1. atomic oxygen adsorbed on ruthenium (10-15) with oxygen preadsorbed at 14.8 atoms/nm², A = 1.35 nm²: rev-vdW-DF2 (remark: the layer rearranges into a higher form than its reference, and a lower one may exist; the search may have missed a lower arrangement of the layer) Bader charge on the adsorbate (net) -0.66 e, Δφ on adsorption 0.02 eV, upper end of the adsorbate's harmonic vibrational spectrum 597 1/cm
2. monoclinic ZrO2 [P21/c], N on O's site next to interstitial H, charge -1, spin 1/2, on the O site with 3 Zr at a mean 2.09 Å, about C1 symmetry, nucleus: Zr with 7 O at 2.03 to 2.30 Å, 3.97 Å from the atom with the most spin: DFT-HSE06 (remark: this charge is never the stable one) site spin magnetisation (Voronoi-cell integration) 0.026 electrons, s contribution to the site's PAW-sphere spin magnetisation 0.002 electrons, atomic d spin population ρd (PAW sphere) 0.021 electrons
3. OH-terminated α-cristobalite SiO2(101), 4.9 single SiOH/nm², reaction Ta-O-H* + Hf(NMe2)4 → Ta-O-Hf(NMe2)3* + HNMe2 (next cycle's ligand exchange; following O-H* + TaCl5 → O-TaCl4* + HCl and then O-TaCl4* + H2O → O-TaCl3(OH)* + HCl and then O-TaCl3(OH)* + H2O → O-TaCl2(OH)2* + HCl and then O-TaCl2(OH)2* + H2O → O-TaCl(OH)3* + HCl and then O-TaCl(OH)3* + H2O → O-Ta(OH)4* + HCl; the grafted Ta is bonded to one O and one OH of the surface), surface supercell of 1.63 nm²: RPBE//r2SCAN+rVV10 (remark: r2SCAN+rVV10 missed its lab check on barriers; no saddle was found) Ea,overall incl. desorption (largest energy increase from any state to a later one) 0.00 eV
4. WF2Cl + F channel of gas-phase WF3Cl dissociation: B2GP-PLYP-D3(BJ)//ωB97X-D3(BJ) (remark: not checked against measurements; a ground state's spin is unsure) BDE at 0 K 5.18 eV
5. amorphous Ga-Zn oxide (Ga:Zn = 2:1), Zn atom (neighbours O at 1.99, 2.02 and 2.04 Å; H at 1.71 Å; nearest metal Zn at 2.90 Å; 1.71 Å from the defect) at an O vacancy holding one H (charge 0; as H on metal; the missing O was bonded to 2 Ga and 2 Zn; nearest metals Ga at 1.9 Å, Zn at 2.1 Å, Ga at 2.1 Å, Zn at 3.2 Å and Ga at 3.2 Å): LAK on r2SCAN geometries (remark: a learned potential made the glass; this form is never the stable one in HSE06) atomic s spin population ρs in the PAW sphere 0.010 electrons, α minus β p-electron population in the atom's PAW sphere 0.011 electrons, spin-up minus spin-down d occupation in the atom's PAW sphere 0.005 electrons
6. the gas-phase dissociation BiOF⁺ → BiO + F⁺: ωB97M-V//ωB97X-D3(BJ) (remark: not checked against measurements) energy change on dissociation at 0 K 11.50 eV
7. amorphous Ga-Zn-O with Ga:Zn = 1:1, O atom (bonded to 2 Ga and 2 Zn; 3.96 Å from the defect) at interstitial H (charge -1; as a hydroxyl; nearest metals Ga at 2.5 Å, Ga at 2.5 Å, Zn at 2.5 Å, Zn at 2.6 Å and Zn at 2.8 Å): DFT-r2SCAN (remark: not checked against measurements; a learned potential made the glass; metals trap two of the electrons, and in HSE06 such forms are almost never as stable as charge +1; without the cell's charged background, about 0.2 eV higher per unit of positive charge; with the core hole its sign may differ) O 1s BE shift (initial state only) vs. mean O BE of the defect-free film 0.03 eV, initial-state O 1s core-level binding energy shift relative to the same atom in the defect-free structure 0.09 eV
8. aqueous reaction H3PO4 + [Al(OH)3(NH2)]⁻ → NH3 + [P(O)(OH)2(OAl(OH)3)]⁻, solutes in molecular (undissociated) form, 1 M in pure water, implicit solvation only: r2SCAN-D4/SMD//B3LYP-D4 (remark: checked against only a few measurements) free energy of reaction ΔGr (T = 25 °C) -135.8 kJ mol⁻¹
9. zincblende GaAs, B dopant on a Ga site neighboring an O dopant on an As site, energetically preferred configuration in each charge state: DFT-r2SCAN relaxation volume in charge state -1 with the Fermi level at the valence band maximum -26.2 Å³, relaxation volume in charge state -1 with the Fermi level at the conduction band minimum -43.9 Å³, minimum dE_f/dε over defect orientations for biaxial tensile strain in the (001) plane, q = -1, EF at the VBM 48 meV/%, maximum dE_f/dε over defect orientations for biaxial tensile strain in the (001) plane, q = -1, EF at the VBM 310 meV/%, dE_f/dε for uniaxial stress ∥ [110] (ε > 0 in tension, q = -1, EF = E_VBM, min. over orientations) 6 meV/%, formation energy change per unit tensile strain under [110] uniaxial stress, highest value over orientations, q = -1, EF at the valence band maximum 213 meV/%
10. L10 PtZn [P4/mmm], r2SCAN structure: DFT-HSE06 ballistic conductance per unit area across the (001) plane 0.863 ×10¹⁵ S/m², ballistic conductance per unit area across the (100) plane 0.644 ×10¹⁵ S/m², ballistic conductance per unit area across the (110) plane 0.586 ×10¹⁵ S/m², ballistic conductance per unit area across the (101) plane 0.712 ×10¹⁵ S/m², ballistic conductance per unit area across the (111) plane 0.665 ×10¹⁵ S/m²
11. gas-phase dissociative electron attachment e⁻ + GeMe3(SiH3) → GeMe3⁻ + SiH3: CCSD(T)//ωB97X-D3(BJ) (remark: not checked against measurements) thermochemical onset at 0 K 1.92 eV
12. WOF2 on W(110): optB88-vdW//rev-vdW-DF2 (remark: the same calculation in rev-vdW-DF2 missed its lab check on binding energies) harmonic free energy of adsorption at 10 Pa and 200 °C -3.22 eV, harmonic free energy of adsorption at 10 Pa and 300 °C -2.94 eV, harmonic free energy of adsorption at 10 Pa and 400 °C -2.66 eV
13. alpha-Al2O3 [R-3c], Ge on Al's site, charge -1, atom: O with 3 Al at 1.79 to 1.90 Å and 1 Ge at 2.08 Å, 2.1 Å from the defect: PBEsol ΔSCF on r2SCAN geometries (remark: such values missed their lab check) ΔEB(O 1s) relative to the perfect crystal -1.25 eV
14. van der Waals stack of 3 MoS2 monolayers in an AbA–BaB–AbA arrangement, stacking notation starts at the bottom, capitals mark anions: DFT (LDA) (remark: not checked against measurements; the LDA lacks long-range dispersion) binding energy per pair of adjacent layers 12.97 meV Å⁻²
15. (110)-oriented silicon with hydrogen surface termination outside the reaction site, band of the bend of SiH bonded to Ge and two Si (mixed with the bend of SiH bonded to three Si; 3 modes per cell) at the reacting site before the step SiH2Cl2(g) → SiHCl2* + H* (at two bonded surface atoms (bare Ge and bare Ge)), simulation cell of 1.3 nm²: DFT-PBEsol (remark: not checked against measurements) IR intensity per cell from the dynamic dipole normal to the surface 1.9 km/mol
16. a-Si3N4 surface at coverages of 4.3 nm⁻² for NH2 and 4.3 nm⁻² for NH, etch step (*N)3Si(NH2) + HF(g) + NH3(g) → (*N)2SiF(NH2) + *NH + NH3(g) (HF breaking the Si-N back bond, with NH3 as the proton's relay), initial d(Si-N) = 1.72, 1.75, 1.77, 1.77 Å at the reacting Si, 1.77 Å bond broken, cell area 1.16 nm²: r2SCAN+rVV10 (remark: not checked against measurements; one patch of a glass that a learned potential made; one site of one small amorphous model; the surface is metastable, as it has a lower form) co-adsorption energy of the two reactant molecules (negative if bound) -1.41 eV
17. an O vacancy with added 2 H near the interface of amorphous HfO2 on amorphous SiO2, 0.3 Å into the amorphous HfO2 from interface 1: DFT-HSE06 (remark: one site in one model; a metastable level; the glass itself may hold the carrier; this method missed its lab check) (0/-1) charge transition level above the VBM of amorphous HfO2 4.89 eV
18. interstitial H near the Si(001)/Si4O5N2 interface, 1.3 Å into Si, measured from interface 1, 1 Si bonds (q = +1), 1 Si bonds (q = -1): TASK (remark: one site in one model; shallow levels aren't counted; includes a wider rearrangement of the stack; its depth differs with its charge) stable charge state q for EF = EV (Si) 1 e, most stable charge state for a Fermi level at the Si conduction-band edge -1 e
19. zincite (ZnO), Pt dopant on a Zn site: DD-RSH-CAM most positive stable charge 3 e, lowest value of q among the stable charge states -1 e
20. the first transition state in the aqueous cleavage of the Si-N bond of Si(NH2)2-NH in the ring Si(NH2)2NH(SiH2NH)2 (a cluster model of silicon nitride) by H3PO4, 3 further explicit waters, etchant at 1 mol/L, associative path; at this point: Si-O forms: ωB97M-V/SMD//B3LYP-D4 Si-N Wiberg bond order (bond to the leaving group) 0.78, IAO net charge q(Si) of the central atom 1.73 e, q_IAO(leaving N) -1.20 e, Si-O Wiberg bond order (forming bond) 0.15
21. P42/nmc-phase HfO2 (tetragonal), in-plane lattice fixed to the polar phase's (101) plane at -1% biaxial strain, most stable orientation of this phase: DFT (LDA) (remark: not checked against measurements) short lattice constant of the pseudocubic cell 4.928 Å, length of the middle pseudocubic axis 5.020 Å, largest pseudocubic lattice parameter 5.113 Å
22. sublimation Ga2(C2H7N2)2(Me)4(s) → Ga2(C2H7N2)2(Me)4(g) (C2H7N2 has SMILES CN(C)[NH-]), P-1 molecular crystal with 1 formula unit in the primitive unit cell: r2SCAN+rVV10//rev-vdW-DF2 (remark: the same calculation in rev-vdW-DF2 missed its lab check on differences between like compounds) ΔE_sub (static, no vibrations) 106.8 kJ mol⁻¹, enthalpy of sublimation at 298 K 101.3 kJ mol⁻¹
23. isolated Cu adatom on Ir(111) covered with 0.25 ML of S: DFT-PBEsol (remark: the same calculation in r2SCAN+rVV10 missed its lab check on metal adatoms; the added element's arrangement is assumed) adsorption energy relative to the free atom (negative = bound) -3.232 eV
24. gas-phase reaction CoCp(CO) + SiH3NHSiH3 → CoH(N(SiH3)2)Cp(CO), second reactant: a molecular model of an imide bridge; surface modeled: silicon nitride: ωB97M-V//ωB97X-D3(BJ) (remark: not checked against measurements) enthalpy of activation at 298 K (triplet pathway, from separated reactants) 121.6 kJ mol⁻¹